Simulation summary

At the DFT-PBEsol level, trigonal RbCaVI₆ (space group P312) shows an electronic density of states near the Fermi level (within about 0.4 eV) of 0.456 states/eV per atom, a spin polarization near EF of 99.44 % and a max. atomic spin moment ms of 1.944 μB.

At the DFT-HSE06 level, a Mg dopant on a Sn site in A15 V₃Sn (space group Pm-3n) (1/8 substitution) shows an electronic density of states near the Fermi level (within about 0.4 eV) of 0.930 states/eV per atom.